First-principles data

We ran TASK on gallium-site indium (In$_\text{Ga}$) in tetragonal V$_{2}$RhGa (I4/mmm, tetragonal) (1 out of 8) and found that its average DOS within approximately ±0.4 eV of the Fermi level is 0.624 states/eV per atom.

When the (0001) surface of Mg3YSc3 (P63/m) (7.8 Å film) is calculated with PBEsol, the average DOS within approximately ±0.2 eV of the Fermi level is 1.898 states/eV per atom.

When a neutral Hf-on-Te antisite (site 4 of 4) in Hf3TiSe4Te4 (P3m1) (36-atom cell, from the pure elements) is calculated with r²SCAN+SOC (remark: doubtful: it includes the strain energy of another functional's geometry), the formation energy E$_{f}$ is 3.6 eV.

When PtAl4Ge (P4/mmm) is calculated with BLYP, the average DOS within approximately ±0.2 eV of the Fermi level is 0.241 states/eV per atom.

When a neutral sulfur-on-molybdenum antisite defect (S$_\text{Mo}$) in monoclinic WMo$_{2}$S$_{6}$ (Cm, monoclinic) (36-atom supercell, referenced to the pure elements) is calculated with LDA (remark: doubtful: it includes the strain energy of another functional's geometry), the formation energy E$_{f}$ is 5.7 eV.

When the orthorhombic Sr$_{2}$IrAuIn$_{4}$(010) surface (Amm2, orthorhombic) (film 9.0 angstroms in thickness) is calculated with LDA (remark: doubtful: it includes the strain energy of another functional's geometry), the surface energy per unit area is 1.2 J m⁻².

When Cr substituting for Ga in β-GaS (P63/mmc) (1 in 16) is calculated with rev-vdW-DF2, the net spin magnetization integrated over the cell is 2.992 μ_B and the largest local spin magnetic moment μ$_{spin}$ is 2.778 μ_B.

When the trigonal Cu$_{2}$FeAlO$_{4}$(11$\bar{2}$0) surface (P$\bar{3}$m1, trigonal) (film 4.2 angstroms in thickness) is calculated with PBEsol (remark: doubtful), the ionization potential (IP) is 4.3 eV.

When orthorhombic La$_{2}$CdZnSbPO$_{2}$ (I2$_{1}$2$_{1}$2$_{1}$, orthorhombic) is calculated with MACE-MPA-0 (machine-learned potential), the polycrystalline transverse sound velocity is 2.150 km s⁻¹ and the Debye temperature from elastic wave velocities is 260.7 K.

When orthorhombic Nb$_{3}$MoCoNiCu$_{2}$ (Pmm2, orthorhombic) is calculated with HSE06 (remark: doubtful: it includes the strain energy of another functional's geometry), the mixing enthalpy with respect to P4mm Nb$_{3}$MoCo$_{2}$Cu$_{2}$ and P4mm Nb$_{3}$MoNi$_{2}$Cu$_{2}$ is -111.6 meV/atom.

When a neutral strontium-site vacancy (V$_\text{Sr}$) (8-fold site) in monoclinic Sr$_{3}$Cr$_{2}$O$_{8}$ (C2, monoclinic) (26-atom supercell, referenced to the pure elements) is calculated with HSE06 (remark: doubtful: it includes the strain energy of another functional's geometry), the formation energy E$_{f}$ is 6.5 eV.

When the monoclinic KTlO(010) surface (C2/m, monoclinic) (film 5.4 angstroms in thickness) is calculated with HSE06, the calculated energy band gap is 1.5 eV.

When the cubic LaPt(110) surface (Fm$\bar{3}$m, cubic) (film 16.8 angstroms in thickness) is calculated with r2SCAN, the mean NN distance is 2.929 angstrom, the film thickness t from the outermost nuclear positions is 14.84 angstrom and the minimum nearest-neighbour distance is 2.855 angstrom.

We ran optB88-vdW on orthorhombic In$_{7}$AlP$_{2}$As$_{6}$ (Pmm2, orthorhombic) and found that its calculated gap between the highest occupied and lowest unoccupied levels is 0.037 eV.

When orthorhombic Mg$_{2}$SnO$_{4}$ (Pbam, orthorhombic) is calculated with HSE06, the E$_{f}$ is -2.3 eV per atom.

We ran HISS on tetragonal Tl$_{2}$HgSiTe$_{4}$ (I$\bar{4}$2m, tetragonal) and found that its calculated energy band gap is 0.8 eV.

We ran vdW-DF2 on the trigonal Li$_{2}$ZrF$_{6}$(11$\bar{2}$0) surface (P$\bar{3}$1m, trigonal) (film 5.0 angstroms in thickness) (remark: doubtful: it includes the strain energy of another functional's geometry) and found that its surface energy per unit area is 0.7 J m⁻².

When orthorhombic InAlS$_{2}$Se (Cmc2$_{1}$, orthorhombic) is calculated with PET-OMAD-S+D3(BJ) (machine-learned potential) (remark: without LO-TO splitting), the maximum zone-center phonon frequency (no LO-TO splitting) is 480 cm⁻¹.

We ran r2SCAN on niobium-site ruthenium (Ru$_\text{Nb}$) in orthorhombic BaNb$_{2}$O$_{6}$ (Pbam, orthorhombic) (1 out of 8) and found that its substitutional energy is 7.1 eV.

When the triclinic BaCu$_{8}$P$_{4}$(100) surface (P$\bar{1}$, triclinic) (film 15.1 angstroms in thickness) is calculated with HISS, the workfunction is 5.0 eV.

We ran r²SCAN+rVV10 on the (100) surface of Zr3FeCu (C2/m) (11.8 Å film) and found that its average DOS within approximately ±0.2 eV of the Fermi level is 0.884 states/eV per atom.

When tetragonal Ba$_{2}$IrAuGe (P4/nmm, tetragonal) is calculated with PET-MAD-S 1.6 (machine-learned potential) (remark: without LO-TO splitting), the maximum zone-center phonon frequency (no LO-TO splitting) is 209 cm⁻¹.

We ran HSE06 on the orthorhombic ThCrS$_{3}$(100) surface (Pnma, orthorhombic) (film 3.5 angstroms in thickness) (remark: not the ground state) and found that its largest local spin magnetic moment μ$_{spin}$ is 3.516 μ_B.

When the TiSi2-type RuAl$_{2}$(001) surface (film 4.4 angstroms in thickness) is calculated with PBEsol, the surface energy per unit area is 2.0 J m⁻².

When the trigonal CaCu$_{2}$As$_{2}$(11$\bar{2}$0) surface (P$\bar{3}$m1, trigonal) (film 4.0 angstroms in thickness) is calculated with PBEsol, the workfunction is 4.0 eV.

When scandium-site lead (Pb$_\text{Sc}$) in a sheet of ScPS$_{4}$ (1 out of 6) is calculated with r2SCAN, the ionization potential (IP) is 6.6 eV.

We ran r2SCAN on phosphorus-site carbon (C$_\text{P}$) (next to 6 Ti) in trigonal HfTi$_{3}$As$_{2}$P$_{2}$ (P3m1, trigonal) (1 out of 8) and found that its average DOS within approximately ±0.4 eV of the Fermi level is 0.395 states/eV per atom.

When a (001) thin film of NbNi$_{2}$ (thickness: approx. 11 Å, indexing: ordered cell, substitution: W for outermost Nb) is calculated with HSE06, the average DOS within approximately ±0.2 eV of the Fermi level is 0.492 states/eV per atom.

When a neutral oxygen-site vacancy (V$_\text{O}$) (site 3 of 5) in monoclinic Cd$_{5}$B$_{3}$O$_{9}$Cl (Cm, monoclinic) (36-atom supercell, referenced to the pure elements) is calculated with r²SCAN+D4 (remark: doubtful: it includes the strain energy of another functional's geometry), the formation energy E$_{f}$ is 5.1 eV.

We ran PBEsol on the monoclinic Ti$_{2}$GeO$_{6}$(001) surface (C2/c, monoclinic) (film 10.1 angstroms in thickness) and found that its mean NN distance is 1.731 angstrom, its film thickness t from the outermost nuclear positions is 10.40 angstrom and its minimum nearest-neighbour distance is 1.610 angstrom.

We ran PBEsol on monoclinic Sn$_{2}$GeTe$_{3}$Se (Cm, monoclinic) and found that its E$_{f}$ is -0.2 eV per atom.

When germanium-site iron (Fe$_\text{Ge}$) in tetragonal ScGeNbO$_{6}$ (P4$_{2}$nm, tetragonal) (25% Fe doping) is calculated with optB88-vdW (remark: doubtful: the moment doesn't fit the electron count, so bands are partly filled on this k-mesh), the net spin magnetization integrated over the cell is 3.331 μ_B and the largest local spin magnetic moment μ$_{spin}$ is 2.630 μ_B.